Simulation summary

Formula, Symmetry, Method, Remark, Surface energy per unit area [J/m²]
(011)-oriented Ba₇Sr₆HgO₂₈ surface, #2, r2SCAN, may be polar, 0.57
(150)-oriented MoV₂O₈ surface, #35, r²SCAN+rVV10, -, 0.53